Crystal  Symmetry  System  Functional  Remark  Result
Ga4CdS7  C2/c, #15  -  MACE-MPA-0 (machine-learned potential)  -  mean atomic volume 23.7 A^3/atom
C7H4I2Se  P21/m  -  r2SCAN+D3(BJ)-ATM  doubtful  direction-averaged optical dielectric constant 4.992; polarization-averaged long-wavelength refractive index 2.234
Sn4Si9C  Cm, #8  +1.6% uniaxial strain along [001]  r²SCAN  -  theoretical band gap Eg 0.00 eV
IrAgS2  P-3m1, #164  on the lattice of NaIrS2  PBEsol  -  elastic tensor component C11 157.3 GPa; elastic tensor component C12 67.03 GPa; elastic tensor component C13 67.43 GPa; elastic tensor component C33 78.04 GPa; elastic tensor component C44 -10.66 GPa